Simulation summary

Task: estimate the hybrid DFT (HSE06) result for Zr at an interstitial site in zinc-blende SiGe (an ordered alloy, in the lowest form on its migration path) (remark: not checked against measurements).
Answer: relaxation volume (charge +1, Fermi level at the valence band top) 18.2 Å³ and relaxation volume (charge +1, Fermi level at the conduction band bottom) 15.4 Å³

Q: What does LAK give for L12 LuPt3 (Pm-3m) (r2SCAN structure)?
A: The product ρλ of resistivity and mean free path (constant mean free path) is 10.4 ×10⁻¹⁶ Ω m².

Task: estimate the r²SCAN + T-matrix and Boltzmann transport result for H incorporated on the P sublattice in zinc-blende aluminum phosphide (F-43m) (charge +2, H relaxed off the site, no free-carrier scattering, 1e20 defects/cm³) (remark: this method missed its lab check on dopants that give free carriers; the defect's scattering is probably a little low).
Answer: mean phonon-defect scattering rate from the force-constant change alone (1 THz) 0.47 ns⁻¹, mean phonon-defect scattering rate from the force-constant change alone (1.5 THz) 3.0 ns⁻¹, mean phonon-defect scattering rate from the force-constant change alone (2 THz) 14 ns⁻¹, mean phonon-defect scattering rate from the force-constant change alone (3 THz) 190 ns⁻¹, mean phonon-defect scattering rate from the force-constant change alone (4 THz) 140 ns⁻¹ and mean phonon-defect scattering rate from the force-constant change alone (6 THz) 84 ns⁻¹

Task: estimate the rev-vdW-DF2//r²SCAN+rVV10 result for the reaction O-H* + SiMe3(NMe2) → O-SiMe3* + HNMe2 (SiMe3(NMe2) = (dimethylamino)trimethylsilane) on OH-terminated 4H-SiC(0001) (one OH per surface Si atom) (0.98 nm² cell) (remark: not checked against measurements; on the hexagonally stacked one of this polytype's two terraces).
Answer: reaction energy (from the separated reactants to the adsorbed products) -0.59 eV, reaction energy (from the separated reactants to the separated products) -0.27 eV and desorption energy of the gaseous product 0.32 eV

Q: What does LAK with a full core hole on r²SCAN geometries give for an O atom (neighbours Ga at 1.86 Å (which has 4 O), Ga at 1.87 Å (4 O), Zn at 2.16 Å (4 O), Zn at 2.33 Å (4 O)) in a-In–Ga–Zn–O with cation ratio In:Ga:Zn = 1:3:2 (defect-free, quenched sample 2, rearranged to a lower form, 1 eV broadening, energy scale calibrated to ZnO's measured peak) (remark: such values missed their lab check; a learned potential made the glass)?
A: The onset of the O K-edge absorption (where the cross-section reaches 0.25 Mb) is 532.68 eV, the centroid of the O K-edge absorption (over 528 to 548 eV) is 538.49 eV, the peak energy of the O K-edge absorption (1st of 3 peaks) is 534.5 eV, the peak energy of the O K-edge absorption (2nd of 3 peaks) is 537.1 eV and the peak energy of the O K-edge absorption (3rd of 3 peaks) is 545.7 eV.

Q: What does r²SCAN + T-matrix and Boltzmann transport give for Au on Si's site in diamond cubic Si (Fd-3m) (charge +1, no free-carrier scattering, 1e20 defects/cm³) (remark: this method missed its lab check on dopants that give free carriers; rough, as its electronic state depends on the k-points; rough, as an atom is too loosely held to be harmonic; sensitive to a small gap between the defect's levels)?
A: The mean phonon-defect scattering rate from the force-constant change alone (1 THz) is 500 ns⁻¹, the mean phonon-defect scattering rate from the force-constant change alone (1.5 THz) is 330 ns⁻¹, the mean phonon-defect scattering rate from the force-constant change alone (2 THz) is 110 ns⁻¹, the mean phonon-defect scattering rate from the force-constant change alone (3 THz) is 65 ns⁻¹, the mean phonon-defect scattering rate from the force-constant change alone (4 THz) is 120 ns⁻¹ and the mean phonon-defect scattering rate from the force-constant change alone (6 THz) is 120 ns⁻¹.

Task: estimate the rev-vdW-DF2 result for Sc5Si3 (P63/mcm).
Answer: shortest Sc-Sc distance 2.897 Å, shortest Sc-Si distance 2.711 Å and shortest Si-Si distance 3.335 Å

Q: What does r²SCAN ΔSCF give for Tc incorporated on the Si sublattice in β-silicon nitride (charge -1, atom: N with 2 Si at 1.66 to 1.67 Å and 1 Tc at 1.97 Å, 2.0 Å from the defect) (remark: such values missed their lab check)?
A: The core-level N 1s binding-energy shift (relative to the same site in the perfect crystal) is -1.69 eV, the core-level N 1s binding-energy shift (relative to the mean over N's sites in the perfect crystal) is -1.58 eV, the initial-state part of the N 1s shift (relative to the same site in the perfect crystal) is -1.32 eV and the final-state (screening) part of the N 1s shift (relative to the same site in the perfect crystal) is -0.37 eV.

Q: What does hybrid DFT (HSE06) give for Au incorporated on the Zn sublattice in zinc-blende ZnSe (F-43m) (remark: a charge may not be stable)?
A: The highest stable charge is 1 e and the lowest stable charge is -1 e.

Q: What does PBE0-D3(BJ) on r²SCAN+rVV10 geometries give for the reaction Al-N + H2O → Al-OH + H-N of one molecule with one Al-N bond in a-Al3O3N (at one 1.87 Å bond picked for a low transition state, with the attacked Al bonded to 3 O and 1 N, and the leaving N to 4 Al at angles of 87°, 116° and 129° to the bond) (remark: barely checked against measurements; a learned potential made the glass; other bonds change too; probably about 0.2 eV too low, to judge by coupled cluster on molecules; the search is unsure in glasses with a metal; the attacked bond doesn't fully break)?
A: The transition-state energy (relative to the free gas and the empty glass) is 0.35 eV.

Q: What does HSE06 on r²SCAN geometries give for an O atom (bonded to 2 In, 1 Ga and 1 Zn at 1.92 to 2.27 Å) in amorphous In-Ga-Zn oxide (In:Ga:Zn = 2:2:1) (defect-free, quenched sample 7) (remark: such values missed their lab check; a learned potential made the glass)?
A: The quadrupole coupling C_Q of ¹⁷O is 2.11 MHz.

Task: estimate the PBE0-D3(BJ)/SMD//B3LYP-D4 with no outer waters result for the aqueous equilibrium [Al(H2O)6]³⁺ + C2H4O7P2⁴⁻ ⇌ [Al(C2H5O7P2)(OH)(H2O)3]⁻ + 2 H2O (ligand, in any protonation state: 1-hydroxyethane-1,1-diphosphonate) (remark: the same calculation in ωB97M-V/SMD missed its lab check; the method's mean absolute error on like measurements is 8.8 log units).
Answer: log10 of the binding constant at 25 °C 51.5

Q: What does PBEsol on rescaled r²SCAN geometries give for H bound to a monovacancy in Hf (hafnium) (P63/mmc) (H next to 3 Hf, including the vacancy's formation, H taken from H2 gas) (remark: not checked against measurements)?
A: The solution energy (without zero-point energy) is 1.52 eV and the solution energy (with zero-point energy from r2SCAN) is 1.59 eV.

Q: What does PBE0-D3(BJ) give for the gas-phase reaction ZrCl3(NHtBu) → ZrCl3(NH2) + Me2C=CH2?
A: The magnitude of the transition state's imaginary frequency is 770 cm-1, the C-H distance in the transition state (breaking bond) is 1.171 Å, the N-C distance in the transition state (breaking bond) is 2.657 Å and the N-H distance in the transition state (forming bond) is 1.803 Å.

Q: What does r²SCAN + one-dimensional multiphonon theory with HSE06 coupling give for interstitial Ir in wurtzite GaN (P63mc) (net spin 0 μB at charge +3 and 1 μB at charge +2, in a metastable form at charge +2) (remark: one charge is never the lowest (negative U); the carrier changes its orbital on the way; from an extrapolated curve; other routes probably dominate; such values missed their lab check badly, and real capture can be far faster)?
A: The direct multiphonon capture cross-section at 300 K (electron capture at charge +3) is 3.4e-15 cm².

Q: What does r²SCAN ΔSCF give for vanadium incorporated on the Zr sublattice in monoclinic zirconia (P21/c) (charge +1, atom: Zr with 7 O at 2.04 to 2.34 Å, 3.9 Å from the defect) (remark: such values missed their lab check, which had only other elements)?
A: The core-level Zr 3d binding-energy shift (relative to the perfect crystal) is 0.39 eV, the initial-state part of the Zr 3d shift (relative to the perfect crystal) is 0.41 eV and the final-state (screening) part of the Zr 3d shift (relative to the perfect crystal) is -0.02 eV.